Computed values

With RPBE//rev-vdW-DF2, we obtain for cyclo[C(CC)CHCHC(CO)CHCH]* on Ru(10-11) (remark: the same calculation in rev-vdW-DF2 missed its lab check) a formation energy (against CH4(g), H2O(g) and H2(g)) of 11.50 eV.